Within revPBE, a sheet of Fe2SbPSe6 is found to have a net magnetization of 0.17 μB per atom.